Simulation summary

compound  symmetry  system  theory  remark  LTC at 300 K with the defect modelled solely by changes in interatomic force constants [W/mK]
3C-silicon carbide  F-43m  Au_C, charge +1, no free-carrier scattering, 1e20 defects/cm³  HSE06 (partly with r2SCAN force constants) + T-matrix and Boltzmann transport  the same calculation in r2SCAN missed its lab check on dopants that give free carriers; the defect's scattering is probably a little low; rough, as its electronic state depends on the k-points; the force constants are rough  246